Simulation summary

Calculations on Hf-substituted R3m InGaZnO$_{4}$ (In-site fraction 4%, dopant density 4.9×10²⁰ cm⁻³) (layered crystal, Ga and Zn never sharing a layer, neutral dopant supercell, cell not relaxed after doping (undoped r2SCAN lattice), 3m site, no spin-orbit) with DFT-r2SCAN (remark: the same calculation in HSE06 missed its lab check; another form is close in energy, and other methods may prefer it) yield an optical effective mass for E ∥ c (pure host, rigid bands, equal electron count) of 0.355 m_e and an optical effective mass for E ⊥ c (pure host, rigid bands, equal electron count) of 0.354 m_e.

Calculations on the etch step (*Si)2(*SiH)Si(NH2) + HCl(g) → (*Si)2SiCl(NH2) + *SiH2 (HCl breaking the Si-Si dimer bond) on NH$_{2}$/H-terminated Si(100)-(2×1) (one of each per dimer, all NH$_{2}$ on one side of the row) (lateral cell size: 1.18 nm²) with transition-state theory on r2SCAN+rVV10 (remark: this method missed its lab check on barriers; a higher saddle may lie on the way) yield a log10 of the rate of passage through the TS in s⁻¹ per free site from the gas-phase reactant at 1 Torr and 250 °C of -2.0 and a log10 of the rate of passage through the TS in s⁻¹ per free site from the gas-phase reactant at 1 Torr and 600 °C of 0.1.

With r2SCAN with semicore states, we obtain for an In atom (bonded to 6 O at 2.09 to 2.26 Å) in a-In-Zn-O (cation ratio In:Zn = 2:1) (defect-free, melt-quenched sample 6) (remark: such values missed their lab check, which had only other elements; a learned potential made the glass) a ¹¹⁵In NQCC (C_Q) of 210 MHz.

With DFT-HSE06, we obtain for a pair made of In substituting for Hf and a H interstitial defect in monoclinic HfO$_{2}$ (charge -1, spin 1/2, about C1 symmetry, nucleus: Hf with 7 O at 2.07 to 2.25 Å, 3.2 Å from the atom with the most spin) (remark: hardly checked against measurements for such a metal; this charge is never the stable one; the orbital term is left out, and may be large; the isotropic part lacks core polarization) an isotropic component of the ¹⁷⁷Hf hyperfine tensor of -18.3 MHz and a dipolar ¹⁷⁷Hf hyperfine coupling constant T (A∥ = a$_{iso}$ + 2T) of 5.76 MHz.